r2SCAN+rVV10 gives Y2NiZnSi2 (space group Pmm2, orthorhombic) (7.5 GPa) a volume of 17.6 Å³/atom.